Simulation summary

[DD-PBE0 on HSE06 geometries] m-HfO2, Ni at an interstitial site (Ni_{i}), charge +3, spin 1/2, about C1 symmetry, nucleus: O with 1 Ni at 1.83 Å and 3 Hf at 2.18 to 2.28 Å, 1.83 Å from the atom with the most spin: isotropic ¹⁷O hyperfine coupling a = -4.32 MHz, axial ¹⁷O hyperfine coupling b (A∥ = a + 2b) = 3.35 MHz, quadrupole coupling eQVzz/h of ¹⁷O = -6.32 MHz, net spin on the atom (in its Voronoi cell) = -0.022 electrons
[DD-PBE0 on HSE06 geometries] alpha-quartz SiO2, F substituting for O neighboring C substituting for Si (F_{O}–C_{Si}), charge 0, spin 1/2, about C1 symmetry, nucleus: O with 2 Si at 1.61 Å, 3.76 Å from the atom with the most spin: isotropic ¹⁷O hyperfine coupling a = -5.06 MHz, axial ¹⁷O hyperfine coupling b (A∥ = a + 2b) = -0.47 MHz, quadrupole coupling eQVzz/h of ¹⁷O = -5.65 MHz, net spin on the atom (in its Voronoi cell) = 0.003 electrons
[r²SCAN on HSE06 geometries] wurtzite ZnO (space group P63mc, No. 186), Pt substituting for Zn (Pt_{Zn}), charge +1, spin 1/2, about Cs symmetry, nucleus: O with 3 Zn at 1.93 to 2.03 Å and 1 Pt at 2.03 Å, 2.03 Å from the atom with the most spin, mean of 2 alike (remark: in a test radical the isotropic part was over 25% off the all-electron value): isotropic ¹⁷O hyperfine coupling a = -9.31 MHz, axial ¹⁷O hyperfine coupling b (A∥ = a + 2b) = -8.52 MHz
[DFT-HSE06] anatase TiO2, Fe substituting for Ti (Fe_{Ti}), charge 0, spin 2, about D2d symmetry, nucleus: O with 3 Ti at 1.88 to 2.01 Å, 4.27 Å from the atom with the most spin, mean of 4 alike: isotropic ¹⁷O hyperfine coupling a = -0.11 MHz, axial ¹⁷O hyperfine coupling b (A∥ = a + 2b) = -0.26 MHz, quadrupole coupling eQVzz/h of ¹⁷O = -1.28 MHz, field-gradient asymmetry η = 0.71, net spin on the atom (in its Voronoi cell) = 0.002 electrons, net p spin on the atom (in its PAW sphere) = 0.001 electrons
[PBEsol on HSE06 geometries] α-Al2O3 (space group R-3c, No. 167), N at an interstitial site (N_{i}), charge +2, spin 1/2, about C1 symmetry, nucleus: O with 1 N at 1.33 Å and 3 Al at 1.90 to 2.13 Å, 1.33 Å from the atom with the most spin (remark: a lower, rearranged state exists): isotropic ¹⁷O hyperfine coupling a = -3.75 MHz, axial ¹⁷O hyperfine coupling b (A∥ = a + 2b) = -20.3 MHz, quadrupole coupling eQVzz/h of ¹⁷O = -10.4 MHz, net spin on the atom (in its Voronoi cell) = 0.106 electrons
[PBEsol on HSE06 geometries] InGaZnO4 (space group P2/m, No. 10), O interstitial (O_{i}), Ga and Zn ordered in rows, charge +1, spin 1/2, about Cs symmetry, nucleus: O with 1 O at 1.31 Å and 2 In at 2.27 Å, part of the defect, 1.31 Å from the atom with the most spin (remark: the state is in doubt): isotropic ¹⁷O hyperfine coupling a = -15.9 MHz, axial ¹⁷O hyperfine coupling b (A∥ = a + 2b) = -63.9 MHz, quadrupole coupling eQVzz/h of ¹⁷O = 14.5 MHz, net spin on the atom (in its Voronoi cell) = 0.365 electrons
[r²SCAN on HSE06 geometries] beta-Ga2O3 (space group C2/m, No. 12), As substituting for O (As_{O}), charge +2, spin 1/2, on the O site with 3 Ga at a mean 1.91 Å, about C1 symmetry, nucleus: O with 3 Ga at 1.84 to 1.98 Å, 2.96 Å from the atom with the most spin (remark: this charge is never the stable one; in a test radical the isotropic part was over 25% off the all-electron value): isotropic ¹⁷O hyperfine coupling a = -41.3 MHz, axial ¹⁷O hyperfine coupling b (A∥ = a + 2b) = -10.5 MHz
[DD-PBE0 on HSE06 geometries] C-type Y2O3, O interstitial (O_{i}), charge +1, spin 1/2, about C1 symmetry, nucleus: O with 4 Y at 2.26 to 2.35 Å, 2.85 Å from the atom with the most spin: isotropic ¹⁷O hyperfine coupling a = -4.31 MHz, axial ¹⁷O hyperfine coupling b (A∥ = a + 2b) = -4.70 MHz, quadrupole coupling eQVzz/h of ¹⁷O = 0.51 MHz, net spin on the atom (in its Voronoi cell) = 0.025 electrons